Simulation summary

hybrid DFT (HSE06) run on intermetallic Mn2FeAl [No. 216] finished: lowest optical phonon at the zone centre (negative if imaginary) = 156.5 cm⁻¹
DFT (PBEsol) run on PbLaO2Br [I4mm] finished: lowest optical phonon at the zone centre (negative if imaginary) = 66.62 cm⁻¹, mean electronic relative permittivity = 5.184, mean lattice thermal conductivity at 300 K = 3.865 W/(m K), lattice thermal conductivity across the c axis at 300 K = 5.509 W/(m K), lattice thermal conductivity along the c axis at 300 K = 0.578 W/(m K), mean lattice thermal conductivity at 300 K with a single isotope of each element = 3.880 W/(m K)
PET-OMat-S (machine-learned potential) run on LiCaN (lithium calcium nitride) [No. 131] finished: lowest optical phonon at the zone centre (negative if imaginary) = 173.7 cm⁻¹, mean lattice thermal conductivity at 300 K = 9.425 W/(m K), lattice thermal conductivity across the c axis at 300 K = 10.33 W/(m K), lattice thermal conductivity along the c axis at 300 K = 7.623 W/(m K), mean lattice thermal conductivity at 300 K with a single isotope of each element = 9.689 W/(m K)
hybrid DFT (HSE06) run on Fr4ZnSb2 (francium zinc antimonide) [No. 166] finished: lowest optical phonon at the zone centre (negative if imaginary) = 18.08 cm⁻¹
DFT (PBEsol) run on chalcopyrite CGSe, +2.25% biaxial strain in the (110) plane finished: lowest optical phonon at the zone centre (negative if imaginary) = 65.50 cm⁻¹
DFT (PBEsol) run on Th2NAsO [P3m1] finished: lowest optical phonon at the zone centre (negative if imaginary) = 93.13 cm⁻¹
PET-OMat-S (machine-learned potential) run on Ga2AlAsSb2 [No. 156] finished: lowest optical phonon at the zone centre (negative if imaginary) = 41.82 cm⁻¹
DFT (PBEsol) run on W2SiC [Imm2] finished: lowest optical phonon at the zone centre (negative if imaginary) = 155.3 cm⁻¹